Compound, Space group, Case, Method, Remark, Result
OH⁻/N(CH₃)₄⁺ etching of the Ge-H bond of GeH₃-H in water, -, "3 further explicit waters, etchant at 1 mol/L, its parts already together, associative path", LC-ωPBE-D3(BJ)/SMD//B3LYP-D4, this method missed its lab check; the vibrations don't confirm a saddle, "first transition-state free energy referenced to the reactants at infinite separation (germanium–oxygen bond formation, 25 °C) 107.7 kJ mol⁻¹"
S at an O vacancy near the interface of a HfO₂/SiO₂ stack on Si(001), -, "0.1 Å into the amorphous SiO2 from interface 1, the upper (001) face of Si against SiO2", r2SCAN meta-GGA, one site in one model; includes a wider rearrangement of the stack; not checked against measurements, "passivation reaction energy (negative if exothermic) exchanging atoms with orthorhombic S8 (Fermi level at mid-gap of Si) -0.94 eV; ΔE_r of passivation by H₂S releasing H₂ (ΔE_r < 0 exothermic), E_F = midgap of Si -0.66 eV"
amorphous Ga2O3, -, "Ga atom (bonded to 4 O at 1.82 to 1.89 Å) (the 4th highest in coupling of 4 such), defect-free, quenched sample 8", HSE06 on r2SCAN geometries, such values missed their lab check; a learned potential made the glass, ⁷¹Ga quadrupole coupling constant (C_Q) -23.6 MHz
N₂H₄* dissociation to NH₂NH* + H* on F/Mo(321) with 10.8 F atoms/nm², -, 1.11 nm² cell, r2SCAN+rVV10//rev-vdW-DF2, "not checked against measurements; the layer rearranges into a higher form than its reference, and a lower one may exist", ΔE of reaction with adsorbates at infinite separation -0.38 eV
NiSi, Pnma, "N-O pair (N off-centre on a vacant Ni site and O off-centre on a vacant Ni site), MnP type structure, 96-site supercell, 2.67 Å apart, on lattice sites 3.85 Å apart, sharing 1 host neighbour, N beside 3 Si and 1 Ni, O beside 3 Si", PBEsol on rescaled r2SCAN geometries, "not checked against measurements; may include binding to the vacancies beside the guests; the interaction reaches far, so further shells and periodic images may matter", binding energy (positive for attraction) 0.575 eV
a-GaZnO (Ga:Zn = 5:1), -, "O atom (bonded to 3 Ga; 2.90 Å from the defect) at an O vacancy with one H 2.2 Å away (charge -1; as H on metal; the missing O was bonded to 2 Ga and 1 Zn; the metals nearest to the vacant site are Ga at 1.4 Å, Ga at 1.6 Å, Zn at 2.4 Å, Ga at 2.7 Å and Zn at 3.1 Å)", HSE06 on r2SCAN geometries, such values missed their lab check; a learned potential made the glass; metals trap two of the electrons, nuclear quadrupole coupling constant C_Q of ¹⁷O 6.54 MHz
the aqueous cleavage of the Ti-O bond of TiF3-OTi(OH)3 (a cluster model of TiO2) by HF with H3O⁺, -, "3 further explicit waters, etchant at 1 mol/L, its parts already together, a path on which the metal first binds the new group", ωB97M-V/SMD//B3LYP-D4, "this method missed its lab check; includes the metal's uptake of water; the metal may hold too few waters; forms with a further bridge, which can be much lower, were left out", E_elec(RC) rel. to isolated reactants -143.7 kJ mol⁻¹; E_el(product complex) − E_el(separated reactants) -157.7 kJ mol⁻¹
an Al vacancy near the interface of Al2O3 on Al0.25Ga0.75N(0001), -, "3.4 Å into the Al0.25Ga0.75N from interface 1, the Ga face, (0001), of Al0.25Ga0.75N against Al2O3, at a site bonded to 4 N", HSE06 hybrid DFT, one site in one model; the defect moves or rebonds away from this site; this method missed its lab check, "spacing of the (q/q−1) and (q+1/q) charge transition levels, U_eff = ε(q/q−1) − ε(q+1/q), at q = +3 0.62 eV"
"amorphous mixed oxide of indium, gallium and zinc in the atomic proportions 1:3:2", -, "In atom (with a share of the trapped electrons; neighbours O at 2.16, 2.25, 2.27 and 2.28 Å; nearest metal Zn at 2.72 Å; 1.8 Å from the defect) at an O vacancy (charge 0; the missing O was bonded to 2 In and 2 Zn; nearest metals Zn at 1.4 Å, In at 1.8 Å, Zn at 2.3 Å, In at 3.1 Å and Zn at 3.2 Å)", LAK ΔSCF on r2SCAN geometries, not checked against measurements; a learned potential made the glass, "E_B(In 3d) − ⟨E_B(In 3d, defect-free film)⟩ -0.24 eV"
gaseous PH, -, name: phosphorus monohydride, binary-encounter-Bethe (BEB) theory on G0W0 levels//ωB97X-D3(BJ), not checked against measurements, total electron impact ionisation cross-section at 100 eV 3.94 Å²; total electron impact ionisation cross-section at 200 eV 2.85 Å²; total electron impact ionisation cross-section at 500 eV 1.56 Å²; total electron impact ionisation cross-section at 1000 eV 0.914 Å²
beta-Si₃N₄, -, "scandium replacing silicon, charge 0, spin 1/2, about Cs symmetry, nucleus: Sc with 4 N at 1.97 to 2.06 Å, part of the defect, 2.06 Å from the atom with the most spin", HSE06 hybrid DFT, transition-metal guests' couplings missed their lab check, a_iso(⁴⁵Sc) -19.0 MHz; axial anisotropic part b of the scandium-45 hyperfine tensor (A∥ = a + 2b) 2.62 MHz
AlN, -, "phosphorus replacing nitrogen, net spin 0 μB at charge +4 and 1 μB at charge +3", HISS, it has rearranged away from the named sites; the same atoms are lower as another defect; an unsure charge correction; this method missed its lab check, transition level ε(4+/3+) measured from the VBM 0.54 eV; transition level ε(4+/3+) measured down from the CBM 6.08 eV